Simulation summary

MgZnO2:Mo (space group Pmc2₁) with Mo substituting 12.5% of Zn, [Mo_Zn] = 2.6×10²¹ cm⁻³, ordered alloy host, neutral periodic dopants, undoped r2SCAN lattice kept, Wyckoff site symmetry m, no SOC by TASK on r2SCAN geometries (remark: not checked against measurements; the host is distorted throughout the cell; another form is close in energy, and other methods may prefer it; the valence band edge is ill-defined) => centroid of the minority-spin Mo d resonance in the conduction band, measured from the valence band maximum 5.68 eV, lowest energy of the minority-spin Mo d-like level lying in the conduction band, measured from the valence-band maximum 4.73 eV, top of the minority-spin Mo d level in the conduction band above the valence band edge 8.46 eV, occupancy f of the Mo-d level in the CB (minority spin) 0.0 %, share on Mo of the minority-spin Mo d level in the conduction band 64 %